breaking of the silicon-silicon bond in Si(OH)3-SiH3 (a molecular model of silicon) by the HF2⁻ ion in water, no further explicit waters, etchant at 1 mol/L, associative path | DLPNO-CCSD(T)/CBS//B3LYP-D4 plus ωB97M-V/SMD solvation (remark: this method missed its lab check; B3LYP-D4 and ωB97M-V disagree, so the saddle may be misplaced; with so few waters the separated reactants lie too high, so the etchant seems too reactive) | largest free energy barrier at 25 °C measured from the reactants or any preceding minimum: 40.8 kJ/mol | log10 of the pseudo-first-order Eyring rate constant per bond in s⁻¹ at 25 °C and 1 mol/L etchant: 5.6
Si-H bond oxidation by Cl2 in aqueous solution (Si cluster model SiH(SiH3)2-H), 3 further explicit waters, etchant at 1 mol/L, one-step oxidation | ωB97M-V/C-PCM//B3LYP-D4 (remark: this method missed its lab check) | largest free energy barrier at 25 °C measured from the reactants or any preceding minimum: 58.9 kJ/mol | log10 of the pseudo-first-order Eyring rate constant per bond in s⁻¹ at 25 °C and 1 mol/L etchant: 2.5
the aqueous cleavage of the V-O bond of VO(OH)2-OVO(OH)2 (a cluster model of V2O5) by HF2⁻, 3 further explicit waters, etchant at 1 mol/L, an alternative to the lowest path found, a path on which the metal first binds the new group | ωB97M-V/C-PCM//B3LYP-D4 (remark: this method missed its lab check; the metal has fewer neighbors than in many solids, so may react far more easily than its film; the metal may hold too few waters; ωB97M-V's barriers on metals are below measured ones; forms with a further bridge, which can be much lower, were left out) | largest free energy barrier at 25 °C measured from the reactants or any preceding minimum: 52.1 kJ/mol
cleavage of the Si–O bond by HF in water for the SiF3-OGe(OH)3 cluster model of oxidized SiGe, 3 further explicit waters, etchant at 1 mol/L, an alternative to the lowest path found, associative path | ωB97M-V/SMD//B3LYP-D4 (remark: this method missed its lab check; the vibrations don't confirm a saddle) | largest free energy barrier at 25 °C measured from the reactants or any preceding minimum: 32.6 kJ/mol
OH⁻-mediated Si–O bond scission in the SiO2 model cluster SiF3-OSiF3 in water, 3 further explicit waters, etchant at 1 mol/L, associative path | ωB97M-V/SMD//B3LYP-D4 (remark: this method missed its lab check) | largest free energy barrier at 25 °C measured from the reactants or any preceding minimum: 48.6 kJ/mol | log10 of the pseudo-first-order Eyring rate constant per bond in s⁻¹ at 25 °C and 1 mol/L etchant: 4.3
OH⁻-mediated Y–O bond scission in the Y2O3 model cluster YCl2(H2O)-OY(OH)2(H2O) in water, 3 further explicit waters, etchant at 1 mol/L, hydrolysis | LC-ωPBE-D3(BJ)/SMD//B3LYP-D4 (remark: this method missed its lab check; rough, as its top isn't a saddle; the metal has fewer neighbors than in many solids, so may react far more easily than its film; the metal may hold too few waters; ωB97M-V's barriers on metals are below measured ones; forms with a further bridge, which can be much lower, were left out) | largest free energy barrier at 25 °C measured from the reactants or any preceding minimum: 50.5 kJ/mol | log10 of the pseudo-first-order Eyring rate constant per bond in s⁻¹ at 25 °C and 1 mol/L etchant: 3.9
the aqueous cleavage of the Sn-O bond of Sn(OH)3-OSn(OH)3 (a cluster model of SnO2) by acid hydrolysis with H3O⁺, no further explicit waters, etchant at 1 mol/L, hydrolysis | ωB97M-V/SMD//B3LYP-D4 (remark: this method missed its lab check; the metal has fewer neighbors than in many solids, so may react far more easily than its film; the metal may hold too few waters; with so few waters the separated reactants lie too high, so the etchant seems too reactive; ωB97M-V's barriers on metals are below measured ones; forms with a further bridge, which can be much lower, were left out) | largest free energy barrier at 25 °C measured from the reactants or any preceding minimum: 50.7 kJ/mol | log10 of the pseudo-first-order Eyring rate constant per bond in s⁻¹ at 25 °C and 1 mol/L etchant: 3.9
the aqueous cleavage of the Si-N bond of Si(OH)3-N(SiH3)2 (a cluster model of silicon nitride) by OH⁻, 3 further explicit waters, etchant at 1 mol/L, associative path | DLPNO-CCSD(T)/CBS//B3LYP-D4 plus ωB97M-V/SMD solvation (remark: this method missed its lab check; ωB97M-V's Si-N barriers are far below those from measured etch rates) | largest free energy barrier at 25 °C measured from the reactants or any preceding minimum: 69.8 kJ/mol | log10 of the pseudo-first-order Eyring rate constant per bond in s⁻¹ at 25 °C and 1 mol/L etchant: 0.6